SrSb2 (space group P2_1/m, monoclinic) / OFR2 / atomic volume 31.1 Å³ per atom